Computed values

According to optB86b-vdW on r2SCAN geometries, Li_Mo in orthorhombic dimolybdenum carbide [#60] (chemical potentials bounded by the elemental phases or spontaneous vacancy formation, competing compounds not considered) (remark: not checked against measurements) has a solution energy (Mo-rich, Li from bulk Li) of 0.80 eV and a solution energy (C-rich, Li from bulk Li) of 0.52 eV. According to DD-PBE0 on r2SCAN geometries, In interstitial in a-Zn₂SiO₄ (defect charge +3, EF at mid-gap, mean over cells (lowest-energy site in each)) (remark: not checked against measurements; a learned potential made the glass) has a solution energy (against a free In atom) of -4.20 eV. At the RPBE on r2SCAN geometries level, Rh_Si in hexagonal niobium disilicide [#180] (remark: not checked against measurements) shows a solution energy (against bulk Rh and bulk Si) of 1.03 eV. According to DD-PBE0 on r2SCAN geometries, Ru interstitial in a-Ge₂As₃Se₅ (defect charge +1, EF at mid-gap, mean over cells (lowest-energy site in each)) (remark: not checked against measurements; a learned potential made the glass; the guest binds to a flaw of the glass in some cells; the glass settled further in some cells) has a solution energy (against a free Ru atom) of -5.69 eV. According to optB86b-vdW on r2SCAN geometries, Ge_C in hexagonal AlTi₂C [#194] (remark: not checked against measurements) has a solution energy (against bulk Ge and diamond) of 3.88 eV. At the DFT-r2SCAN level, S trapped at a vacancy of N in MoN [Pnma] (S next to 6 Mo and 6 N, including the vacancy's formation, S taken from H2S with release of H2, removed N referred to the pure element) (remark: not checked against measurements; the defect's cell may have distorted, which slightly raises its energy) shows a solution energy (without zero-point energy) of 2.05 eV and a solution energy (with zero-point energy) of 2.00 eV. At the optB86b-vdW on r2SCAN geometries level, vanadium substituting for Rh in cubic rhodium aluminide [#221] (remark: not checked against measurements) shows a solution energy (against bulk V and bulk Rh) of 2.15 eV. According to r2SCAN+rVV10 on r2SCAN geometries, an extra Sb atom in amorphous SiBCN with 8% H (charge 0, mean over cells' lowest sites) (remark: not checked against measurements; the glass is a bond-switching model; the guest binds to a flaw of the glass in some cells; the glass settled further in some cells; an electronic state is unsure) has a solution energy (against bulk Sb) of 0.97 eV and a solution energy (against a free Sb atom) of -1.82 eV. According to RPBE on r2SCAN geometries, Mn_N in hexagonal Ta₅N₆ [#193] (remark: not checked against measurements; a structure wasn't relaxed in its final electronic state; the lone guest isn't fully relaxed) has a solution energy (against bulk Mn and N2) of 3.41 eV. At the DFT-r2SCAN level, Ni_Zr in cubic zirconium carbide [#225] (remark: not checked against measurements) shows a solution energy (against bulk Ni and bulk Zr) of 6.21 eV. At the optB86b-vdW on r2SCAN geometries level, Ru_Al in cubic purple plague [#225] (remark: not checked against measurements) shows a solution energy (against bulk Ru and bulk Al) of 2.19 eV. According to RPBE on rescaled r2SCAN geometries, one Br atom captured by the Ti monovacancy in tetragonal dititanium nitride [#136] (Br with 4 N and 5 Ti neighbors, including Ti vacancy formation, chemical potentials from gaseous Br₂ for Br and the pure element for Ti) (remark: not checked against measurements) has a solution energy (without zero-point energy) of 4.34 eV and a solution energy (with zero-point energy from r2SCAN) of 4.37 eV. At the optB86b-vdW on r2SCAN geometries level, interstitial Cr in Mo3Si [Pm-3n] (remark: not checked against measurements) shows a solution energy (against bulk Cr) of 5.57 eV. According to r2SCAN on r2SCAN+rVV10 geometries, one H2O molecule in amorphous As2Se3 (at one cell's lowest site, centred 2.62 Å from the nearest atom of the undisturbed glass, closest contact H to Se 2.44 Å) (remark: not checked against measurements; a learned potential made the glass) has a solution energy (from the free gas, negative if bound) of -0.32 eV. At the optB86b-vdW on r2SCAN geometries level, Co_Ni in orthorhombic dinickel silicide [#62] (most stable of the symmetry-inequivalent sites, chemical-potential limits from the pure elements or the onset of spontaneous vacancies, other compounds neglected) (remark: not checked against measurements) shows a solution energy (Ni-rich, Co from bulk Co) of 0.03 eV and a solution energy (Si-rich, Co from bulk Co) of -0.78 eV. According to RPBE on r2SCAN geometries, Be_N in hexagonal niobium nitride [#187] (remark: not checked against measurements) has a solution energy (against bulk Be and N2) of 5.12 eV. At the HSE06 on r2SCAN geometries level, an added Zr atom in a-SiCN:H (H content 39 at.%) (defect charge +3, EF at mid-gap, mean over cells (lowest-energy site in each)) (remark: not checked against measurements; the glass is a bond-switching model; the glass settled further in some cells) shows a solution energy (against a free Zr atom) of -1.51 eV. At the r2SCAN+rVV10 on rescaled r2SCAN geometries level, Cᵢ in hexagonal tantalum diboride [#191] (energetically most favorable site, C supplied by CH₄ precursor, H₂ given off) (remark: not checked against measurements; the real crystal is probably full of vacancies, unlike this ideal one) shows a solution energy (without zero-point energy) of 6.90 eV and a solution energy (with zero-point energy from r2SCAN) of 6.38 eV. At the optB86b-vdW on r2SCAN geometries level, Al_Hf in hexagonal hafnium diboride [#191] (remark: not checked against measurements; may not be converged with the cell's size) shows a solution energy (against bulk Al and bulk Hf) of 3.54 eV. At the PBEsol on r2SCAN geometries level, Mn_Ni in cubic nickel disilicide [#225] (chemical potentials bounded by the elemental phases or spontaneous vacancy formation, competing compounds not considered) (remark: not checked against measurements) shows a solution energy (Ni-rich, Mn from bulk Mn) of -0.47 eV and a solution energy (Si-rich, Mn from bulk Mn) of -1.83 eV. At the PBEsol on r2SCAN geometries level, La_Ta in cubic tantalum [#229] (remark: not checked against measurements) shows a solution energy (against bulk La) of 2.20 eV. According to PBEsol on r2SCAN geometries, Ir_Ru in cubic ruthenium monosilicide [#221] (remark: not checked against measurements) has a solution energy (against bulk Ir and bulk Ru) of 0.50 eV. At the DD-PBE0 on r2SCAN geometries level, an extra Ta atom in hydrogenated amorphous silicon carbonitride (SiCN:H) with 39% H (charge +3, Fermi level at mid-gap, mean over cells' lowest sites) (remark: not checked against measurements; the glass is a bond-switching model; an electronic state is unsure; the glass settled further in some cells) shows a solution energy (against a free Ta atom) of -1.98 eV. According to DFT-r2SCAN, interstitial F in Pd [Fm-3m] (most stable site, F next to 4 Pd, F taken from HF with release of H2) (remark: not checked against measurements; run without spin, though r2SCAN would give the crystal moments) has a solution energy (without zero-point energy) of 3.77 eV and a solution energy (with zero-point energy) of 3.72 eV. According to DFT-r2SCAN, Y_Ti in hexagonal AlTi₂N [#194] (remark: not checked against measurements) has a solution energy (against bulk Y and bulk Ti) of 1.74 eV. At the PBEsol on r2SCAN geometries level, an extra Rh atom in borophosphosilicate glass with three B and two P to 14 Si (charge +3, Fermi level at mid-gap, mean over cells' lowest sites) (remark: not checked against measurements; the glass is a bond-switching model) shows a solution energy (against bulk Rh) of 9.30 eV and a solution energy (against a free Rh atom) of 2.62 eV. According to DFT-r2SCAN, Beᵢ in hexagonal vanadium nitride [#187] (remark: not checked against measurements; a structure wasn't relaxed in its final electronic state) has a solution energy (against bulk Be) of 1.96 eV. At the optB86b-vdW on r2SCAN geometries level, Sb_Hf in cubic hafnium nitride [#225] (remark: not checked against measurements) shows a solution energy (against bulk Sb and bulk Hf) of 7.19 eV. At the RPBE on rescaled r2SCAN geometries level, one S atom captured by the Si monovacancy in orthorhombic iridium monosilicide [#62] (S with 6 Ir and 2 Si neighbors, including Si vacancy formation, chemical potentials from gaseous S₂ for S and the pure element for Si) (remark: not checked against measurements) shows a solution energy (without zero-point energy) of 1.52 eV and a solution energy (with zero-point energy from r2SCAN) of 1.56 eV. At the PBEsol on r2SCAN geometries level, a single W interstitial in amorphous SiOₓ, x = 1.5 (for q = 0, averaged over cells with only the lowest-energy site of each counted) (remark: not checked against measurements; the glass is a bond-switching model) shows a solution energy (against bulk W) of 4.03 eV and a solution energy (against a free W atom) of -5.12 eV. According to DFT-r2SCAN, Zrᵢ in cubic tungsten mononitride [#221] (remark: not checked against measurements) has a solution energy (against bulk Zr) of -1.02 eV. According to RPBE on r2SCAN geometries, K interstitial in a-Ta₅₀N₃₂O₁₈ (largest interstitial voids as initial sites, relaxed, arithmetic mean over sites) (remark: not checked against measurements; a learned potential made the glass; the glass settled further at some sites) has a solution energy (against bulk K) of 0.46 eV.